1. Rh3AgCu2Al2 (Pmmm): GGA-PBEsol density of states within about 0.2 eV of the Fermi level 0.363 states/eV per atom
2. TaMo2W3Al2 (C2): revTPSS density of states within about 0.2 eV of the Fermi level 0.307 states/eV per atom
3. Cr₃Rh₄ (I4/mmm, #139), ε_biax = +3% in the (001) plane: LAK density of states within about 0.2 eV of the Fermi level 1.122 states/eV per atom
4. AuSn₂Bi (P2₁/m, #11): OFR2 density of states within about 0.2 eV of the Fermi level 0.493 states/eV per atom
5. AgIn2LaBi2 (P-3m1), on the lattice of AgLi2LaBi2: TASK density of states within about 0.2 eV of the Fermi level 0.509 states/eV per atom
6. CuPtO₃ (Cmmm, #65): TPSS density of states within about 0.2 eV of the Fermi level 0.505 states/eV per atom
7. NiTaNb₂W₄ (C2/m, #12), using the TiTaNb₂W₄ cell parameters: AM05 density of states within about 0.2 eV of the Fermi level 0.850 states/eV per atom
8. NbWGe₂Si₂ (C2/m, #12): GGA-PBEsol density of states within about 0.2 eV of the Fermi level 0.260 states/eV per atom
9. WFe₃ (P4/mmm, #123): GGA-PBEsol density of states within about 0.2 eV of the Fermi level 0.732 states/eV per atom, mean Fermi velocity 3.089 10⁵ m/s, spin polarisation near the Fermi level 25.83 %, largest spin moment on one atom 2.526 μB
10. NbMnIn (P6₃/mmc, #194): rMGGAC density of states within about 0.2 eV of the Fermi level 0.528 states/eV per atom, largest spin moment on one atom 3.723 μB
11. CdRhCl₆ (R3̄, #148): vdW-DF-C09 density of states within about 0.2 eV of the Fermi level 0.651 states/eV per atom
12. Mg4RhNi2Ag (R-3m): SCAN+rVV10 density of states within about 0.2 eV of the Fermi level 0.504 states/eV per atom
13. CuNb (Pm3̄m, #221): r²SCAN density of states within about 0.2 eV of the Fermi level 0.577 states/eV per atom, mean Fermi velocity 4.037 10⁵ m/s
14. CaAs (Fm3̄m, #225): GGA-PBEsol density of states within about 0.2 eV of the Fermi level 1.470 states/eV per atom, mean Fermi velocity 3.104 10⁵ m/s, energy relative to the P-62m structure 338.1 meV/atom
15. SrIrFe (Imma, #74): r²SCAN density of states within about 0.2 eV of the Fermi level 0.730 states/eV per atom, spin polarisation near the Fermi level -46.84 %, shear modulus (Hill average) 40.58 GPa, Young's modulus (Hill average) 107.8 GPa, largest spin moment on one atom 2.985 μB, Poisson's ratio (Hill average) 0.329
16. Y₂Pt₂In (P4/mbm, #127), ε_biax = +3% in the (001) plane: r²SCAN (remark: doubtful) density of states within about 0.2 eV of the Fermi level 0.453 states/eV per atom
17. TiNb₄ (Fmmm, #69): r²SCAN density of states within about 0.2 eV of the Fermi level 1.462 states/eV per atom
18. CeFeGe2 (Cmcm): r²SCAN+rVV10 density of states within about 0.2 eV of the Fermi level 1.197 states/eV per atom
19. Cu₅SnSi (P4/mmm, #123): rSCAN density of states within about 0.2 eV of the Fermi level 0.282 states/eV per atom
20. Ta2TiSi2C5 (P3m1), at 10 GPa: r²SCAN density of states within about 0.2 eV of the Fermi level 0.314 states/eV per atom
21. ReCr₈ (I4/mmm, #139): r²SCAN density of states within about 0.2 eV of the Fermi level 0.728 states/eV per atom
22. Rh₅Co (P3̄m1, #164), ε_biax = -0.5% in the (0001) plane: BEEF-vdW density of states within about 0.2 eV of the Fermi level 1.281 states/eV per atom, spin polarisation near the Fermi level -7.81 %, largest spin moment on one atom 1.725 μB
23. Sr2NbO4 (I4/mmm): rev-vdW-DF2 density of states within about 0.2 eV of the Fermi level 0.436 states/eV per atom
24. Eu₂Pt (Fm3̄m, #225): r²SCAN density of states within about 0.2 eV of the Fermi level 1.829 states/eV per atom, mean Fermi velocity 0.981 10⁵ m/s, spin polarisation near the Fermi level 83.25 %, largest spin moment on one atom 6.553 μB
25. ScAuHg (P4/mmm, #123): LAK density of states within about 0.2 eV of the Fermi level 0.512 states/eV per atom
26. Ni5In3 (Cmmm), +1.6% biaxial strain in the (010) plane: HSEsol (remark: doubtful: the k-mesh, or the interpolation on it, may be too coarse) density of states within about 0.2 eV of the Fermi level 0.395 states/eV per atom
27. W2GeSn3 (Cm), +6.75% shear strain between [010] and [001]: revTPSS density of states within about 0.2 eV of the Fermi level 0.275 states/eV per atom
28. Zr3MoC4 (I4/mmm), on the lattice of Ti3MoC4: r²SCAN density of states within about 0.2 eV of the Fermi level 0.291 states/eV per atom
29. Ga₂Al₂NSb₃ (P3m1, #156), using the Ga₂Al₂NAs₃ cell parameters: HSE density of states within about 0.2 eV of the Fermi level 0.079 states/eV per atom
30. HNiSe₂ (Pmn2₁, #31), using the HNiS₂ cell parameters: HSE density of states within about 0.2 eV of the Fermi level 0.156 states/eV per atom
31. MgHfNi₄ (F4̄3m, #216), -3.6% (001) biaxial strain, out-of-plane dimension fixed: HSE density of states within about 0.2 eV of the Fermi level 0.371 states/eV per atom
32. Nb₄Ir₃Pt (P2/m, #10), at a pressure of 7.5 GPa: GGA-PBEsol density of states within about 0.2 eV of the Fermi level 0.780 states/eV per atom